DFT results

| Crystal | Case | Functional | Remark | ΔBE(In 3d) relative to the In mean in the defect-free film [eV] |
|---|---|---|---|---|
| a-InGaZnO4 (low density, 5.53 g/cc) | In atom (with a share of the trapped electrons; neighbours O at 2.14, 2.21, 2.24 and 2.36 Å; nearest metal Ga at 2.80 Å; 1.82 Å from the defect) at an O vacancy (charge 0; the missing O was bonded to 1 In, 1 Ga and 1 Zn; nearest metals Ga at 1.6 Å, In at 1.8 Å, Zn at 1.9 Å, Zn at 3.1 Å and Zn at 3.1 Å) | r²SCAN ΔSCF | not checked against measurements; a learned potential made the glass; includes a lasting rearrangement of the glass | -0.40 |
| amorphous form of In2O3 | In atom (with a share of the trapped electrons; neighbours O at 2.08, 2.11, 2.19 and 2.45 Å; nearest metal In at 2.73 Å; 3.54 Å from the defect) at interstitial H (charge -1; as a hydroxyl; nearest metals In at 2.6 Å, In at 2.7 Å, In at 2.8 Å, In at 2.9 Å and In at 3.0 Å) | HSE06 ΔSCF on r²SCAN geometries | not checked against measurements; a learned potential made the glass; metals trap two of the electrons, and in HSE06 such forms are almost never as stable as charge +1; includes a lasting rearrangement of the glass; without the cell's charged background, about 0.2 eV higher per unit of positive charge | -0.05 |